Computed values

formula	space group	experiment	theory	result
strontium sulphate	I4_1/a	-	r²SCAN	density of states effective mass for electrons 0.47 m₀; NC (300 K) 8e+18 cm⁻³; gap to the next-higher conduction band 0.65 eV; effective mass of holes 4.4 m₀; m*_DOS,h 9.2 m₀; VB effective density of states at 300 K 7e+20 cm⁻³
ZnTiF6·6H2O	R-3	-	r2SCAN+rVV10	shortest O–H bond length 0.97 Å; shortest H–F bond length 1.76 Å; shortest Ti–F bond length 1.87 Å; shortest Zn–O bond length 2.07 Å
C18H17N3S2	P2_1	-	r2SCAN+rVV10 shifted to the HSE06 gap	RI at 589 nm (almost normal to the bc plane) 1.84; refractive index along the b axis at 589 nm 2.00; RI at 589 nm (10° from the c axis) 2.42
K2NiF4-type dipotassium manganese tetrafluoride	-	ordered moment 4.54 μB (K2NiF4 type, single crystal, for Mn, 4.2 K, neutron scattering)	HSE06	magnitude of the largest Mn magnetic moment within atomic spheres 4.23 μ_B